amorphous InGaZnO4, Zn atom (bonded to 5 O; to 4 O without the defect; 3.97 Å from the defect) at an O vacancy (charge +2; the missing O was bonded to 3 In; nearest metals In at 2.1 Å, In at 2.2 Å, In at 2.2 Å, Zn at 3.0 Å and In at 3.2 Å); LAK on r2SCAN geometries (remark: such values missed their lab check; a learned potential made the glass); ⁶⁷Zn quadrupole coupling C_Q (eQV_zz/h) -16.5 MHz